Crystal; Symmetry; Functional; Result
Li2Fe(CO3)2; P21/c, monoclinic; r2SCAN+U; a-axis hole effective mass 7.8 m_0
C12H19BO3; P-1; r2SCAN+rVV10; "hole effective mass at 7° from the a* axis 9.5 m_0; hole mass 14° off the (010) normal 20 m_0"
calcium cyanamide (CaCN2); P21/c, monoclinic; r²SCAN; "hole band mass in a direction inclined at 4° to [100] 3.0 m_0; hole effective mass along the b axis 3.8 m_0; hole eff. mass (4° from ab-plane normal) 15 m_0"
Er2Ge2O7; P41212; r²SCAN; "hole effective mass in the ab plane 28 m_0; m_h* (∥ c) 7.0 m_0"
GST124 (GeSb2Te4); R3m, rhombohedral; r2SCAN+rVV10; "hole effective mass in the ab plane 0.19 m_0; m_h* (∥ c) 0.69 m_0"
KZr2(AsO4)3; R-3c; r²SCAN; "hole effective mass in the ab plane 1.9 m_0; m_h* (∥ c) 6.7 m_0"
Ba2LuBiO6; R-3, rhombohedral; r²SCAN; "hole effective mass in the ab plane 1.5 m_0; m_h* (∥ c) 1.1 m_0"
FeGa2F9; P-3m1, trigonal; r2SCAN+U; "hole effective mass in the ab plane 1.6 m_0; m_h* (∥ c) 2.2 m_0"
Ba4GeN4; P-1, triclinic; r²SCAN; "effective hole mass along a direction 13 degrees from the crystallographic b axis 1.7 m_0; effective hole mass 8° away from the [101] direction 2.9 m_0; effective hole mass 28° away from the [10−1] direction 7.1 m_0"
TlVBr2F; P4/mmm; r2SCAN+U+rVV10; "hole effective mass in the ab plane 8.0 m_0; m_h* (∥ c) 6.1 m_0"
BaCaTiO4; P21/m; r²SCAN; "hole effective mass along the b axis 1.4 m_0; a-axis hole effective mass 15 m_0"
Mo3Te2Se4; P3m1, trigonal; r2SCAN+rVV10; hole effective mass in the ab plane 0.78 m_0
AuScAs2O7; C2, monoclinic; r²SCAN; "hole eff. mass (5° from ab-plane normal) 2.1 m_0; hole band mass in a direction inclined at 5° to [100] 11 m_0; hole effective mass along the b axis 16 m_0"
Ba2OF2; Ibam, orthorhombic; r²SCAN; "m_h* (∥ c) 2.9 m_0; a-axis hole effective mass 13 m_0; hole effective mass along the b axis 23 m_0"
C13H10O5; P-1, triclinic; r2SCAN+rVV10; "effective hole mass 6° away from the [1−11] direction 4.2 m_0; effective hole mass 7° away from the [1−1−1] direction 35 m_0"
CeHBr2; R3m, rhombohedral; r2SCAN+rVV10; hole effective mass in the ab plane 34 m_0
HgC4N2H4Cl2; C2/m; r2SCAN+rVV10; "hole effective mass along the b axis 0.85 m_0; hole eff. mass (15° from ab-plane normal) 2.4 m_0; hole band mass in a direction inclined at 15° to [100] 6.4 m_0"
C8H18N2NiP2S2; P21/c; r2SCAN+rVV10; a-axis hole effective mass 0.88 m_0
TlSrMnCl6; P-3, trigonal; r2SCAN+U+rVV10; "hole effective mass in the ab plane 4.0 m_0; m_h* (∥ c) 7.0 m_0"
NaTl2GaBr4; P2/m; r2SCAN+rVV10; "hole eff. mass (6° from ab-plane normal) 0.35 m_0; hole effective mass along the b axis 0.37 m_0; hole band mass in a direction inclined at 6° to [100] 0.40 m_0"
Mo3O4(PO4)3; P-1, triclinic; r2SCAN+U; "a-axis hole effective mass 1.9 m_0; hole mass 9° off the (010) normal 8.2 m_0"
SrMn2(PO4)2; P-1; r2SCAN+U; effective hole mass 5° away from the [101] direction 26 m_0
NaGdRe4O16·4H2O; P-4n2, tetragonal; r²SCAN; "hole effective mass in the ab plane 19 m_0; m_h* (∥ c) 28 m_0"
HgCdSe2; Cm; r2SCAN+rVV10; "hole effective mass along the b axis 0.80 m_0; hole eff. mass (5° from c) 0.93 m_0; hole effective mass at 5° from the a* axis 1.3 m_0"
La5O4(SeO3)2Cl3; C2/m; r²SCAN; "hole effective mass along the b axis 1.1 m_0; a-axis hole effective mass 12 m_0"
RbCdPdBr6; C2; r2SCAN+rVV10; "effective hole mass 19° away from the [10−1] direction 17 m_0; hole effective mass along the b axis 31 m_0; hole effective mass at 22° from the a* axis 43 m_0"
CsRbInCl3; C2/m, monoclinic; r2SCAN+rVV10; "hole effective mass along the b axis 1.6 m_0; m_h* (∥ c) 1.8 m_0"
KNa4GaO4; Pbca, orthorhombic; r²SCAN; hole effective mass along the b axis 47 m_0
Cs2SrMgF6; P4/mmm, tetragonal; r²SCAN; hole effective mass in the ab plane 16 m_0
Sr2CrSbO6; I4/m, tetragonal; r2SCAN+U; "hole effective mass in the ab plane 3.1 m_0; m_h* (∥ c) 15 m_0"
Ag2MgSiSe4; I-42m; r2SCAN+rVV10; "hole effective mass in the ab plane 0.77 m_0; m_h* (∥ c) 5.2 m_0"
Ti2ON2; P1, triclinic; r²SCAN; "[011] hole mass 0.83 m_0; effective hole mass 10° away from the [101] direction 2.7 m_0; effective hole mass 10° away from the [110] direction 5.7 m_0"